First-principles data

GGA-PBE gives Mn3ZnN in Pm-3m a net magnetic moment μ of 0.00 μB/atom.

HSE06 gives Pb4OSe3 in Pmmn, no. 59 a calculated band gap of 1.23 eV.